## Na2Zr4Au3 [I4/mmm]
r2SCAN+rVV10 results
density: 8.19 g/cm³
energy above competing phases: 54 meV/atom
cohesive energy: 4.54 eV/atom
states at Fermi level: 0.46 per eV per atom

## SiGe on Si at +1% strain, with Al–P pairs
VASP (PBE) results
remark: positive if it keeps its carrier in the second material
valence band offset: 0.306 eV
conduction band offset: -0.417 eV